The reaction Mo(CO)6 → Mo(CO)5* + CO at a full inhibitor layer of CF3COOH (bound by CF3COOH + OH* → C2O2F3* + H2O; 3.4 per nm²) on amorphous SiO2 with 4.1 OH per nm² (1.45 nm² cell) was studied in r2SCAN+rVV10 (remark: not checked against measurements; one patch of a glass that a learned potential made; the slab has a lower form), where its reaction energy before product desorption, relative to the separated reactants equals 0.85 eV and its overall reaction energy, separated reactants to separated products equals 1.02 eV.
The reaction Si-H* + MoO2Cl2 → Si-MoO2Cl* + HCl on (110)-oriented silicon terminated with one hydrogen per topmost surface atom (1.25 nm² cell) was studied in HSE06-D3(BJ)//r2SCAN+rVV10 (remark: not checked against measurements; the product isn't quite the equation's), where its overall reaction energy, separated reactants to separated products equals 0.47 eV.
Within r2SCAN+rVV10//rev-vdW-DF2, adsorbed Ti(C$_{2}$H$_{5}$)F$_{3}$ + adsorbed H → adsorbed TiF$_{3}$ + adsorbed C$_{2}$H$_{6}$ on Al-terminated Al$_{3}$Ti(110) (remark: this method puts whole depositions too far uphill; may include the slab's own magnetism) is found to have a reaction energy E$_{rxn}$, non-interacting separate adsorbates of 0.03 eV.
Within rev-vdW-DF2, the surface reaction CH$_{2}$CHCH$_{2}$(ads) + O(ads) → CH$_{2}$CHCH(ads) + OH(ads) on Rh(211) (remark: not checked against measurements) is found to have a reaction energy E$_{rxn}$, non-interacting separate adsorbates of 0.15 eV.
detachment of acac from SiH in SiHOC(CH$_{3}$)(CHC(CH$_{3}$)(O))* on Mo(321), with both fragments remaining adsorbed (acac: acetylacetonate) was studied in RPBE//rev-vdW-DF2 (remark: not checked against measurements), where its reaction energy E$_{rxn}$, non-interacting separate adsorbates equals -0.47 eV.
the decomposition of adsorbed MoO(HCl)(NH$_{2}$)Cl$_{2}$ to adsorbed MoO(NH$_{2}$)Cl$_{2}$ and HCl over the Mo/N-terminated (001) surface of β-Mo$_{2}$N was studied in rev-vdW-DF2 (remark: this method puts whole depositions too far uphill), where its reaction energy E$_{rxn}$, non-interacting separate adsorbates equals -0.06 eV.
the dissociation step Mo(PF$_{3}$)$_{4}$(a) → Mo(PF$_{3}$)$_{3}$(a) + PF$_{3}$(a) on the Si-terminated (10-11) slab of hexagonal MoSi$_{2}$ was studied in rev-vdW-DF2 (remark: this method puts whole depositions too far uphill), where its reaction energy E$_{rxn}$, non-interacting separate adsorbates equals -1.51 eV.
Within RPBE//r2SCAN+rVV10, the reaction N-H* + N-HfCl3* → (N)2HfCl2* + HCl (later ligand exchange; following N-H* + HfCl4 → N-HfCl3* + HCl; the grafted Hf is bonded to one N and three NH2 of the surface) on β-Si$_{3}$N$_{4}$(0001) with mixed NH$_{2}$ (6.0 per nm²) and NH (6.0 per nm²) termination (1.50 nm² cell) (remark: not checked against measurements) is found to have a ΔE to the non-interacting products (reaction energy) of 0.91 eV, a reaction energy to the adsorbed products, before desorption of 0.79 eV and an energy of desorption of the gaseous product of 0.12 eV.